Computed values

MoSSe, sheet, +0.5% uniaxial strain in its plane, at right angles to a shortest lattice vector by DFT-PBE (remark: doubtful) -> E_vac − E_VBM 6.0 eV